First-principles data

- claudetite I (arsenic trioxide): r2SCAN+rVV10 hole eff. mass (6° from a) 2.0 m_e, b-axis hole effective mass 4.1 m_e, m$_h$ at 6° to the (001) plane normal 4.3 m_e